Computed values

Formula  Space group  Theory  Remark  Excess enthalpy over a mechanical mixture of R3m MoS₂ and R3m WS₂ [meV per atom]
MoW₂S₆  Cm, monoclinic  DFT (LDA)  doubtful: it includes the strain energy of another functional's geometry  -2.130